{"formula": "MoO2(ads) → MoO(ads) + O(ads) on Si-terminated Mo5Si3(110)", "xc": "rev-vdW-DF2", "remark": "the saddle has no imaginary mode on a rigid slab", "breaking Mo-O bond distance at the TS [angstrom]": 3.18, "q_ads(TS), net Bader charge [e]": -0.71, "zero-point energy contribution to the forward activation barrier [eV]": -0.01}